Computed values

## hafnium germanate [Cmmm]
DFT (PBEsol) results
shear sound speed (polycrystalline): 3.808 km/s
elastic Debye temperature θ_D: 569.6 K

## ZnSnSe [P3m1]
PET-MAD-S 1.6 (machine-learned potential) results
average volume per atom: 22.4 Å^3/atom